- O in place of one Ni atom 3.8 Å below the Ni-terminated δ-Ni2Si(100) surface, axes b < a < c, O relaxes off the site: r2SCAN+rVV10 on rescaled rev-vdW-DF2 geometries (remark: the same calculation in rev-vdW-DF2 missed its lab check on pure metals; the clean slab may be magnetic) substitution energy (O taken from gaseous H2O minus H2, Ni returned to ferromagnetic solid Ni) 2.54 eV
- single O_Rh defect on a site 4.5 Å under the stepped (211) surface of Rh, oxygen relaxes away from the ideal site: rev-vdW-DF2 (remark: this method missed its lab check on pure metals) substitution energy (O taken from gaseous H2O minus H2, Rh returned to solid Rh) 3.61 eV
- substitutional Zn at a site 3.0 Å below the Ru(10-10) surface: RPBE on rescaled rev-vdW-DF2 geometries (remark: the same calculation in rev-vdW-DF2 missed its lab check on pure metals) substitution energy (Zn taken from solid Zn, Ru returned to solid Ru) 0.57 eV, segregation energy (from the like site 4.6 Å deep, negative if this site is favored) 0.10 eV
- one As-for-Si substitution 4.1 Å deep in NbSi<sub>2</sub>(10-12) with Si termination: r2SCAN+rVV10 on rescaled rev-vdW-DF2 geometries (remark: the same calculation in rev-vdW-DF2 missed its lab check on pure metals) substitution energy (As taken from gaseous AsH3 minus 3/2 H2, Si returned to solid Si) -0.40 eV
- substitutional Ru at a site 4.4 Å below the W(110) surface: RPBE on rescaled rev-vdW-DF2 geometries (remark: the same calculation in rev-vdW-DF2 missed its lab check on pure metals) substitution energy (Ru taken from solid Ru, W returned to solid W) 0.76 eV
- Ti in place of one Ni atom in the top plane of the ferromagnetic Ni(111) surface: RPBE on rescaled rev-vdW-DF2 geometries (remark: the same calculation in rev-vdW-DF2 missed its lab check on pure metals) substitution energy (Ti taken from solid Ti, Ni returned to ferromagnetic solid Ni) -1.24 eV, segregation energy (from the like site 4.0 Å deep, negative if this site is favored) 0.16 eV
- one substitutional arsenic atom on the molybdenum sublattice 1.2 Å below the hexagonal MoSi<sub>2</sub>(10-11) surface terminated by silicon, arsenic relaxes away from the ideal site: r2SCAN+rVV10 on rescaled rev-vdW-DF2 geometries (remark: the same calculation in rev-vdW-DF2 missed its lab check on pure metals; a host atom moved far off its site; metastable, as the impurity lies lower away from the site) substitution energy (As taken from gaseous AsH3 minus 3/2 H2, Mo returned to solid Mo) 1.09 eV, segregation energy (from the like site 4.6 Å deep, negative if this site is favored) -3.51 eV
- Sb in place of one Si atom in the top plane of the Si-terminated CoSi2(111) surface: r2SCAN+rVV10 on rescaled rev-vdW-DF2 geometries (remark: the same calculation in rev-vdW-DF2 missed its lab check on pure metals; the thin clean slab is slightly more stable with its upper planes slid) substitution energy (Sb taken from gaseous SbH3 minus 3/2 H2, Si returned to solid Si) -1.95 eV, segregation energy (from the like site 6.1 Å deep, negative if this site is favored) -2.33 eV
- substitutional I at the Ru site 2.1 Å below the Al/Ru-terminated RuAl(110) surface: r2SCAN+rVV10 on rescaled rev-vdW-DF2 geometries (remark: the same calculation in rev-vdW-DF2 missed its lab check on pure metals; the slab may have a lower magnetic state) substitution energy (I taken from gaseous HI minus ½ H2, Ru returned to solid Ru) 3.50 eV, segregation energy (from the like site 4.2 Å deep, negative if this site is favored) -0.59 eV
- one Hf-for-Si substitution 1.9 Å deep in PtSi(011) with Si termination, unit cell with b < a < c: r2SCAN+rVV10 on rescaled rev-vdW-DF2 geometries (remark: the same calculation in rev-vdW-DF2 missed its lab check on pure metals) substitution energy (Hf taken from solid Hf, Si returned to solid Si) 0.19 eV, segregation energy (from the like site 5.1 Å deep, negative if this site is favored) 0.06 eV
- substitutional Ru at a site 0.7 Å below the Mo(111) surface: BEEF-vdW on rescaled rev-vdW-DF2 geometries (remark: the same calculation in rev-vdW-DF2 missed its lab check on pure metals) substitution energy (Ru taken from solid Ru, Mo returned to solid Mo) 0.06 eV, segregation energy (from the like site 5.2 Å deep, negative if this site is favored) -0.48 eV
- one Ru-for-Si substitution 0.4 Å deep in TaSi<sub>2</sub>(10-12) with Si termination: RPBE on rescaled rev-vdW-DF2 geometries (remark: the same calculation in rev-vdW-DF2 missed its lab check on pure metals) substitution energy (Ru taken from solid Ru, Si returned to solid Si) 1.26 eV, segregation energy (from the like site 4.2 Å deep, negative if this site is favored) -0.30 eV
- single substitutional S impurity in the surface plane of Cu(100), sulfur relaxes away from the ideal site: BEEF-vdW on rescaled rev-vdW-DF2 geometries (remark: the same calculation in rev-vdW-DF2 missed its lab check on pure metals) substitution energy (S taken from gaseous H2S minus H2, Cu returned to solid Cu) -0.94 eV, segregation energy (from the like site 5.4 Å deep, negative if this site is favored) -1.63 eV
- one O-for-Al substitution 1.1 Å deep in Al<sub>3</sub>Ta(110) with Al termination, oxygen relaxes away from the ideal site: rev-vdW-DF2 (remark: this method missed its lab check on pure metals; metastable, as a structure with a displaced host atom lies lower) substitution energy (O taken from gaseous H2O minus H2, Al returned to solid Al) 0.88 eV, segregation energy (from the like site 4.0 Å deep, negative if this site is favored) -1.00 eV
- substitutional S at the Rh site 2.3 Å below the Al/Rh-terminated RhAl(110) surface, sulfur relaxes away from the ideal site: RPBE on rescaled rev-vdW-DF2 geometries (remark: the same calculation in rev-vdW-DF2 missed its lab check on pure metals) substitution energy (S taken from gaseous H2S minus H2, Rh returned to solid Rh) 3.34 eV, segregation energy (from the like site 4.3 Å deep, negative if this site is favored) -0.78 eV
- Ti_Ir defect 3.5 Å beneath the Si-terminated (011) surface of IrSi, unit cell with b < a < c: RPBE on rescaled rev-vdW-DF2 geometries (remark: the same calculation in rev-vdW-DF2 missed its lab check on pure metals) substitution energy (Ti taken from solid Ti, Ir returned to solid Ir) -0.03 eV